{"formula": "CoPd2Ag", "sg": "P4/mmm", "xc": "r2SCAN with spin–orbit coupling", "μ_orb of Co (spins ∥ c) [μ_B]": 0.104, "μ_orb of Pd (spins ∥ c) [μ_B]": 0.029, "Co orbital moment for magnetization along the a axis [μ_B]": 0.067, "Pd orbital moment for magnetization along the a axis [μ_B]": 0.030}